{"formula": "amorphous In-Ga-Zn oxide (In:Ga:Zn = 10:1:1)", "case": "O atom (of those within 4 Å) whose 1s level changes most at an O vacancy (charge 0)", "xc": "LAK with a full core hole on r2SCAN geometries", "remark": "such values missed their lab check; a learned potential made the glass; some sites may ionize in a larger cell; some sites aren't minima in HSE06; some sites include a lasting rearrangement of the glass", "site-to-site variation in the centroid shift of the oxygen K-edge absorption spectrum (1σ, 26 sites) [eV]": 0.24, "shift of the intensity-weighted mean energy of the oxygen K-edge absorption from the same atom's defect-free value, averaged across the 4 sites where the absorber is bound to 2 In and 1 Ga [eV]": 0.04, "shift of the O K-edge absorption centroid relative to the same atom without the defect, mean over the 6 sites bonded to 3 In [eV]": -0.10, "shift of the O K-edge absorption centroid relative to the same atom without the defect, mean over the 8 sites bonded to 4 In [eV]": -0.17}